| crystal | space group | system | theory | V/N [Å³ per atom] |
|---|---|---|---|---|
| HgZn3S4 | P3m1 | - | DFT-LDA | 20.1 |
| cubic AuGaHf | F-43m, #216 | - | HSE06 hybrid DFT | 20.2 |
| rhombohedral ordered Hg0.5Cd0.5S0.5Se0.5 | R3m, #160 | - | PET-MAD-S 1.6 (machine-learned potential) | 27.5 |
| tetragonal CuFPSr | P4/nmm, #129 | - | HSE06 hybrid DFT | 17.3 |
| monoclinic AlBiO3 | Cm, #8 | - | MACE-MPA-0 (machine-learned potential) | 12.5 |
| cubic ordered Ba0.25Sr0.75O | Pm-3m, #221 | +2% biaxial strain in the (001) plane | optB88-vdW | 19.1 |
| rhombohedral NbRu3 | R-3m, #166 | - | r2SCAN+rVV10 | 14.4 |
| MgCdSSe | Pmc21 | - | DFT (PBEsol) | 25.3 |